Calculated properties

crystal & functional & entropy change from separated reactants to the transition state on the singlet potential energy surface at 298 K and 1 bar [J/(mol K)] & ΔE_ZPE (singlet TS minus separated reactants) [kJ/mol] \\
\hline
the gas-phase ligand exchange TiF4 + SiH2Cl2 → TiHF3 + SiHCl2F & ωB97X-D3(BJ) & -163.6 & 6.4 \\
the gas-phase oxidative addition RhCp + H2O → RhHCp(OH) & ωB97X-D3(BJ) & -140.9 & -2.6 \\